one Rh-for-Si substitution 0.4 Å deep in ZrSi2(021) with Si termination, cell axes ordered c < a < b, Rh displaced from the lattice site after relaxation; rev-vdW-DF2; Δz of Rh from the topmost clean-surface atoms (positive outward) -2.23 angstrom; Δr(Rh) relative to the lattice site 1.82 angstrom; distance from the rhodium atom to its nearest silicon neighbor 2.27 angstrom; distance from the rhodium atom to its nearest zirconium neighbor 2.92 angstrom; net charge on rhodium (Bader partitioning) -1.78 e; max. host atom displacement 0.32 angstrom